Simulation summary

When the carbon–magnesium complex (C_Al–Mg_Al) in sapphire (Al2O3) (charge +1, spin 1/2, about C1 symmetry, nucleus: Al with 6 O at 1.82 to 1.99 Å, 1.82 Å from the atom with the most spin) is calculated with r2SCAN on HSE06 geometries, the e²qQ/h of ²⁷Al is -3.82 MHz and the spin density integrated over the atom's Voronoi cell is -0.007 electrons.
We ran HSE06 on Mg on Al's site next to a vacancy of Al in wurtzite AlN in P63mc (charge 0, spin 1, about Cs symmetry, nucleus: Al with 4 N at 1.85 to 1.90 Å, 4.65 Å from the atom with the most spin, mean of 2 alike) (remark: the ground state is unsure; may be spin-contaminated) and found that its e²qQ/h of ²⁷Al is 3.23 MHz, its EFG asymmetry (Vxx − Vyy)/Vzz is 0.79, its spin density integrated over the atom's Voronoi cell is -0.003 electrons, its s contribution to the site's PAW-sphere spin magnetisation is 0.003 electrons, its local p-channel spin population (PAW-sphere projection) is 0.005 electrons and its Nd↑ − Nd↓ in the atom's PAW sphere is -0.005 electrons.